Calculated properties

Ni3Mo3C [#227]; PBE; lattice constant a 11.04 Å